Simulation summary

Q: What does LDA give for MgNiIn5 (#123)?
A: The N(E) within ~0.4 eV of E_F is 0.436 states/eV per atom.

Q: What does TM give for a neutral Cu vacancy (5-fold site) in Sr2AgCu3Sb4 (P-4m2) (30-atom cell)?
A: The N(E) within ~0.4 eV of E_F is 0.357 states/eV per atom.

Q: What does HSE06 give for a neutral interstitial B atom in Zr3Pt2PdZn3 (#157) (27-atom cell)?
A: The N(E) within ~0.4 eV of E_F is 0.447 states/eV per atom.

Task: estimate the vdW-DF-cx result for Rh2B (#62).
Answer: N(E) within ~0.4 eV of E_F 0.757 states/eV per atom

Q: What does r2SCAN give for Au2AgIn2Sn (#115)?
A: The N(E) within ~0.4 eV of E_F is 0.343 states/eV per atom.

Task: estimate the LDA result for Cu incorporated on the Ag sublattice in Ti4AgC3 (#194) (16.7% Cu).
Answer: N(E) within ~0.4 eV of E_F 0.481 states/eV per atom

Q: What does optB86b-vdW give for As incorporated on the P sublattice (site 3 of 3) in La2Pd3AgP4 (#115) (12.5% As)?
A: The N(E) within ~0.4 eV of E_F is 0.331 states/eV per atom.

Q: What does r2SCAN+rVV10 give for Au incorporated on the Ag sublattice in LaYAgZn (#216) (1 in 8)?
A: The N(E) within ~0.4 eV of E_F is 0.881 states/eV per atom.

Task: estimate the HSEsol result for In incorporated on the Au sublattice in Hf2AuN (#194) (1 in 8).
Answer: N(E) within ~0.4 eV of E_F 0.291 states/eV per atom

Task: estimate the r2SCAN+SOC result for neutral In on the Bi site in InAuCuBi (#156) (36-atom cell).
Answer: N(E) within ~0.4 eV of E_F 0.333 states/eV per atom

Q: What does HISS give for neutral Se on the In site in InSnSe3 (#2) (30-atom cell)?
A: The N(E) within ~0.4 eV of E_F is 0.158 states/eV per atom.

Task: estimate the PBEsol result for Cl incorporated on the Te sublattice in CuSbTe (#198) (1 in 8).
Answer: N(E) within ~0.4 eV of E_F 0.497 states/eV per atom

Q: What does r2SCAN give for Ga substituting for In in Zr4InN2 (Cmcm) (1 in 4)?
A: The N(E) within ~0.4 eV of E_F is 0.367 states/eV per atom.

Q: What does WC give for Ba4LaO5 (#79)?
A: The N(E) within ~0.4 eV of E_F is 0.196 states/eV per atom.

Task: estimate the PBEsol result for LaPd3Sn (Imma).
Answer: N(E) within ~0.4 eV of E_F 0.547 states/eV per atom, Hill shear modulus 30.39 GPa, Young's modulus E in the Hill approximation 82.98 GPa, max. Γ phonon freq. (computed cell) 230.9 1/cm, VRH Poisson's ratio 0.365 and speed of sound (longitudinal, polycrystalline) 3.870 km s⁻¹

Q: What does BEEF-vdW give for Sr2Pd4Zn5 (Fmmm)?
A: The N(E) within ~0.4 eV of E_F is 0.360 states/eV per atom.

Task: estimate the HISS result for a neutral Ta monovacancy in Hf3TaRu4 (#123) (32-atom cell).
Answer: N(E) within ~0.4 eV of E_F 0.115 states/eV per atom

Q: What does PBEsol give for vanadium incorporated on the W sublattice in TaW2Mo5 (#139) (1 in 8)?
A: The N(E) within ~0.4 eV of E_F is 0.484 states/eV per atom.

Q: What does AM05 give for a neutral interstitial H atom in Pt4PdCu4 (#139) (27-atom cell)?
A: The N(E) within ~0.4 eV of E_F is 0.764 states/eV per atom.

Task: estimate the LDA result for a neutral Ag monovacancy (site 3 of 3) in Pd2Ag5 (#12) (28-atom cell).
Answer: N(E) within ~0.4 eV of E_F 0.298 states/eV per atom

Q: What does AM05 give for La substituting for Y in Y2Rh2In (C2/m) (1 in 12)?
A: The N(E) within ~0.4 eV of E_F is 0.656 states/eV per atom.

Task: estimate the r2SCAN result for Heusler LiNi2Ge (Fm-3m).
Answer: N(E) within ~0.4 eV of E_F 0.578 states/eV per atom

Q: What does BLYP give for a neutral Cu-on-Pd antisite in MgY3Pd2CuAl2 (Amm2) (36-atom cell)?
A: The N(E) within ~0.4 eV of E_F is 0.650 states/eV per atom.

Q: What does HSE06 give for a neutral In monovacancy (next to 12 Cu, 3 Hf and 1 In) in HfCu8In3 (#1) (36-atom cell)?
A: The N(E) within ~0.4 eV of E_F is 0.212 states/eV per atom.